compound; system; theory; remark; result
bare anatase TiO2(101); "surface Ti atom (bonded to 5 O and H; 0.9 Å below the adsorbate-free surface's top heavy atom) beside intact adsorbed trisilylamine, coverage 0.86 per nm²"; r2SCAN ΔSCF on r2SCAN+rVV10 geometries; "its lab check passed, but had no case like this; at best metastable, as a reacted form is lower; less sure for a transition metal in a compound"; initial-state part of BE(Ti 2p3/2) − BE(substrate Ti 2p3/2) -0.33 eV
clean (0001)-oriented α-Al2O3 surface; Ti atom (bonded to 4 I, and to 3 O of the surface) of intact adsorbed TiI4, areal coverage of 0.73 per square nanometer; r2SCAN ΔSCF on r2SCAN+rVV10 geometries; "not checked against measurements; partly dissociated, with a bond stretched by over 18%; at best metastable, as a reacted form is lower; less sure for a transition metal in a compound"; initial-state part of the Ti 2p3/2 shift (relative to Ti bonded to 4 I in gaseous titanium tetraiodide) 0.59 eV